## c-Si, complex of a substitutional gold dopant and a substitutional nitrogen dopant, charge -1, Cs symmetry, local vibrational mode: the highest of 2
PBEsol at r2SCAN's lattice results
harmonic vibrational frequency (64-site supercell, single k-point): 636 cm-1

## beta-Si3N4 (P63/m), Mg on Si's site next to P on Si's site, charge -1, C1 symmetry, local vibrational mode: the 3rd highest of 4 found about its light atoms, in a phonon gap
PBEsol at r2SCAN's lattice results
remark: its lab check passed, but had no case like this; further local modes may be missing
mode frequency (harmonic): 815 cm-1

## amorphous SiO2 with 4.1 OH/nm², band of the bend of OH bonded to Si (mixed with the Si-O stretch of OH bonded to Si; motion of the slab's own bonds; the lower in wavenumber of 2 such; one mode per cell) at the reacting site before the step O-H* + SiPh(OMe)3 → O-SiPh(OMe)2* + MeOH, 1.5 nm² cell
rev-vdW-DF2 results
remark: such values missed their lab check in r2SCAN+rVV10; one small patch, and a learned potential made the glass; less sure, as it couples to atoms that were held
harmonic normal-mode frequency: 817 cm-1

## monoclinic HfO2 (#14), complex of indium substituting for hafnium and sulfur substituting for oxygen, charge +3, at a 4-fold site of O, C1 symmetry, local vibrational mode: the 2nd highest of 2, mainly a stretch of O-S
PBEsol at r2SCAN's lattice results
remark: its lab check passed, but had no case like this; may lie within the host's longitudinal optical band
mode frequency (harmonic): 804 cm-1

## H-terminated Ge(111), band of the antisymmetric As-H stretch of AsH2 bonded to Ge (one mode per cell) at the reacting site after the step AsH3(g) + H* → AsH2* + H2(g) (at a surface Ge atom), 1.2 nm² cell
DFT-PBEsol results
remark: the product may have lower forms
harmonic normal-mode frequency: 2099 cm-1

## 4H-CSi (#186), complex of aluminum substituting for silicon and a carbon interstitial, 4H polytype, charge +1, Cs symmetry, local vibrational mode: the only one, mainly a stretch of C-C
DFT-r2SCAN results
mode frequency (harmonic): 1830 cm-1
harmonic vibrational wavenumber after ¹²C → ¹³C isotopic substitution of the defect's C: 1794 cm-1
harmonic vibrational frequency with carbon-13 substituted for carbon-12 at a neighboring site 1.25 Å from the defect's carbon atom: 1795 cm-1